## clean rutile-type GeO2(110), etch step *Ge + *OH + HCl(g) → *Ge-Cl + H2O(g) (HCl turning OH into H2O; once the site has reacted with 1 HCl), computational cell spanning 1.07 nm² in the surface plane
transition-state theory on rev-vdW-DF2//r2SCAN+rVV10 results
remark: not checked against measurements; sensitive to the slab's thickness; the products lie above the transition state
log10 of the rate of crossing the barrier in s⁻¹ (from the gas at 1 Torr, per free site, 600 °C): 4.5
log10 of the rate constant of crossing the barrier in s⁻¹ (from the adsorbed state, 25 °C): 11.4
log10 of the rate constant of crossing the barrier in s⁻¹ (from the adsorbed state, 250 °C): 11.6
log10 of the rate constant of crossing the barrier in s⁻¹ (from the adsorbed state, 600 °C): 11.8

## α-quartz SiO2(0001), geminal silanol coverage 9.7 nm⁻², reaction O-H* + AlMe3 → O-AlMe2* + CH4 (first ligand exchange), cell cross-section 1.44 nm² parallel to the surface
transition-state theory on ωB97M-V//r2SCAN+rVV10 results
remark: r2SCAN+rVV10 missed its lab check on barriers
log10 of the rate of crossing the barrier in s⁻¹ (from the gas at 1 Torr, per free site, 100 °C): 1.9
log10 of the rate of crossing the barrier in s⁻¹ (from the gas at 1 Torr, per free site, 200 °C): 1.2
log10 of the rate of crossing the barrier in s⁻¹ (from the gas at 1 Torr, per free site, 300 °C): 0.8
log10 of the rate of crossing the barrier in s⁻¹ (from the gas at 1 Torr, per free site, 400 °C): 0.6
log10 of the rate constant of crossing the barrier in s⁻¹ (from the adsorbed state, 100 °C): 2.9
log10 of the rate constant of crossing the barrier in s⁻¹ (from the adsorbed state, 200 °C): 4.9

## hydroxylated rutile SnO2(110), with 4.7 terminal OH and 4.7 bridging OH per nm², reaction OH* + H2O2 → OOH* + H2O (surface group's replacement), 1.29 nm² cell
transition-state theory on rev-vdW-DF2//r2SCAN+rVV10 results
remark: not checked against measurements; a lower path may exist; sensitive to the slab's thickness
log10 of the rate of crossing the barrier in s⁻¹ (from the gas at 1 Torr, per free site, 100 °C): -4.6
log10 of the rate of crossing the barrier in s⁻¹ (from the gas at 1 Torr, per free site, 200 °C): -3.4
log10 of the rate of crossing the barrier in s⁻¹ (from the gas at 1 Torr, per free site, 300 °C): -2.6
log10 of the rate of crossing the barrier in s⁻¹ (from the gas at 1 Torr, per free site, 400 °C): -2.1
log10 of the rate constant of crossing the barrier in s⁻¹ (from the adsorbed state, 100 °C): -0.6
log10 of the rate constant of crossing the barrier in s⁻¹ (from the adsorbed state, 200 °C): 2.1

## amorphous Ta2O5 with 4.7 OH per nm², reaction O-AlMe2* + H2O → O-AlMe(OH)* + CH4 (co-reactant's ligand exchange; following O-H* + AlMe3 → O-AlMe2* + CH4; the grafted Al is bonded to one O and one OH of the surface), 1.27 nm² cell
transition-state theory on rev-vdW-DF2//r2SCAN+rVV10 results
remark: r2SCAN+rVV10 missed its lab check on barriers; a lower path may exist; one patch of a glass that a learned potential made
log10 of the rate of crossing the barrier in s⁻¹ (from the gas at 1 Torr, per free site, 100 °C): -0.9
log10 of the rate of crossing the barrier in s⁻¹ (from the gas at 1 Torr, per free site, 200 °C): -0.5
log10 of the rate of crossing the barrier in s⁻¹ (from the gas at 1 Torr, per free site, 300 °C): -0.2
log10 of the rate of crossing the barrier in s⁻¹ (from the gas at 1 Torr, per free site, 400 °C): -0.1
log10 of the rate constant of crossing the barrier in s⁻¹ (from the adsorbed state, 100 °C): 0.1
log10 of the rate constant of crossing the barrier in s⁻¹ (from the adsorbed state, 200 °C): 2.6

## uncovered GaAs (110) crystal face, etch step SOCl2(g) → Cl (on 1 Ga) + SOCl (on 1 As) (SOCl2 breaking its S-Cl bond), computational cell spanning 1.35 nm² in the surface plane
transition-state theory on HSE06-D3(BJ)//r2SCAN+rVV10 results
remark: not checked against measurements; a lower path may exist
log10 of the rate of crossing the barrier in s⁻¹ (from the gas at 1 Torr, per free site, 600 °C): 4.1
log10 of the rate constant of crossing the barrier in s⁻¹ (from the adsorbed state, 25 °C): 10.3
log10 of the rate constant of crossing the barrier in s⁻¹ (from the adsorbed state, 250 °C): 11.2
log10 of the rate constant of crossing the barrier in s⁻¹ (from the adsorbed state, 600 °C): 11.7

## hydroxylated α-Al2O3(0001) surface bearing 15.3 bridging OH per nm², reaction O-H* + AlMe2Cl → O-AlMe2* + HCl (first ligand exchange), calculated in a cell of 1.37 square nanometers
transition-state theory on RPBE//r2SCAN+rVV10 results
remark: r2SCAN+rVV10 missed its lab check on barriers; a lower path may exist; the saddle may be that of another motion
log10 of the rate of crossing the barrier in s⁻¹ (from the gas at 1 Torr, per free site, 400 °C): -5.1
log10 of the rate constant of crossing the barrier in s⁻¹ (from the adsorbed state, 100 °C): -2.8
log10 of the rate constant of crossing the barrier in s⁻¹ (from the adsorbed state, 200 °C): 0.7
log10 of the rate constant of crossing the barrier in s⁻¹ (from the adsorbed state, 300 °C): 3.0
log10 of the rate constant of crossing the barrier in s⁻¹ (from the adsorbed state, 400 °C): 4.6

## pristine (010) facet of β-phase Ga2O3, etch step *Ga + *OH + HCl(g) → *Ga-Cl + H2O(g) (HCl turning OH into H2O; once the site has reacted with 1 HCl), computational cell spanning 1.37 nm² in the surface plane
transition-state theory on r2SCAN+rVV10 results
remark: not checked against measurements; a barrierless path may exist; the products lie above the transition state; the surface is metastable, as it has a lower form
log10 of the rate of crossing the barrier in s⁻¹ (from the gas at 1 Torr, per free site, 250 °C): 4.3
log10 of the rate of crossing the barrier in s⁻¹ (from the gas at 1 Torr, per free site, 600 °C): 3.7
log10 of the rate constant of crossing the barrier in s⁻¹ (from the adsorbed state, 25 °C): 9.5
log10 of the rate constant of crossing the barrier in s⁻¹ (from the adsorbed state, 250 °C): 10.3
log10 of the rate constant of crossing the barrier in s⁻¹ (from the adsorbed state, 600 °C): 10.6

## H-terminated AlN(0001) apart from the reaction site, reaction H2(g) + C2H5* → H* + C2H6(g) (exchange with a surface group; the molecule's H atom bonds to the surface group's C atom, and the rest of the molecule stays on the surface) at a surface Al atom, fractional H surface coverage 0.75, Al-H at a neighbouring site, slab supercell with 1.00 nm² surface area per side
transition-state theory on rev-vdW-DF2//r2SCAN+rVV10 results
remark: not checked against measurements; a higher saddle may lie on the way
log10 of the rate of crossing the barrier in s⁻¹ (from the gas at 1 Torr, per free site, 1100 °C): 2.0
log10 of the rate of crossing the barrier in s⁻¹ (from the gas at 1 Torr, per free site, 1350 °C): 2.4
log10 of the rate of crossing the barrier in s⁻¹ (from the gas at 1 Torr, per free site, 1600 °C): 2.7